Calculated properties

Crystal	Symmetry	Case	Functional	Remark	Result
NbAl3	I4/mmm	dissolved Cu, rich limits set by the pure elements or spontaneous vacancies, ignoring other compounds	RPBE on r2SCAN geometries	the same calculation in r2SCAN missed its lab check	equilibrium Ea for Al-vacancy-assisted diffusion from the ground-state site, Nb-rich 3.04 eV; equilibrium activation energy for diffusion by the Al vacancy mechanism, relative to its most stable site (Al-rich limit) 3.64 eV
titanium trialuminide (TiAl₃)	No. 139	niobium impurity atoms dissolved, chemical potentials bounded by the elemental phases or spontaneous vacancy formation, competing compounds not considered	optB86b-vdW on r2SCAN geometries	the same calculation in r2SCAN missed its lab check; this route is in doubt	equilibrium Ea for Al-vacancy-assisted diffusion from the ground-state site, Ti-rich 3.00 eV; equilibrium activation energy for diffusion by the Al vacancy mechanism, relative to its most stable site (Al-rich limit) 5.68 eV
OsAl	Pm-3m	dissolved W, rich limits set by the pure elements or spontaneous vacancies, ignoring other compounds	optB86b-vdW on r2SCAN geometries	the same calculation in r2SCAN missed its lab check	equilibrium Ea for Al-vacancy-assisted diffusion from the ground-state site, Os-rich 7.41 eV; equilibrium activation energy for diffusion by the Al vacancy mechanism, relative to its most stable site (Al-rich limit) 8.15 eV
platinum dialuminide (PtAl₂)	No. 225	chromium impurity atoms dissolved, chemical potentials bounded by the elemental phases or spontaneous vacancy formation, competing compounds not considered	RPBE on r2SCAN geometries	the same calculation in r2SCAN missed its lab check	equilibrium Ea for Al-vacancy-assisted diffusion from the ground-state site, Pt-rich 1.70 eV; equilibrium activation energy for diffusion by the Al vacancy mechanism, relative to its most stable site (Al-rich limit) 3.33 eV
purple plague (AuAl₂)	No. 225	platinum impurity atoms dissolved, chemical potentials bounded by the elemental phases or spontaneous vacancy formation, competing compounds not considered	PBEsol on r2SCAN geometries	the same calculation in r2SCAN missed its lab check; this route is in doubt	equilibrium Ea for Al-vacancy-assisted diffusion from the ground-state site, Au-rich 3.24 eV; equilibrium activation energy for diffusion by the Al vacancy mechanism, relative to its most stable site (Al-rich limit) 5.96 eV
rhodium aluminide (RhAl)	No. 221	nickel impurity atoms dissolved, chemical potentials bounded by the elemental phases or spontaneous vacancy formation, competing compounds not considered	RPBE on r2SCAN geometries	the same calculation in r2SCAN missed its lab check	equilibrium Ea for Al-vacancy-assisted diffusion from the ground-state site, Rh-rich 2.73 eV; equilibrium activation energy for diffusion by the Al vacancy mechanism, relative to its most stable site (Al-rich limit) 6.26 eV
copper dialuminide (CuAl₂)	No. 140	vanadium impurity atoms dissolved, chemical potentials bounded by the elemental phases or spontaneous vacancy formation, competing compounds not considered	r²SCAN	this method missed its lab check; this route is in doubt	equilibrium Ea for Al-vacancy-assisted diffusion from the ground-state site, Cu-rich 1.77 eV; equilibrium activation energy for diffusion by the Al vacancy mechanism, relative to its most stable site (Al-rich limit) 2.01 eV
nickel monoaluminide (NiAl)	No. 221	lanthanum impurity atoms dissolved, chemical potentials bounded by the elemental phases or spontaneous vacancy formation, competing compounds not considered	RPBE on r2SCAN geometries	the same calculation in r2SCAN missed its lab check; this route is in doubt	equilibrium Ea for Al-vacancy-assisted diffusion from the ground-state site, Ni-rich 1.82 eV; equilibrium activation energy for diffusion by the Al vacancy mechanism, relative to its most stable site (Al-rich limit) 2.87 eV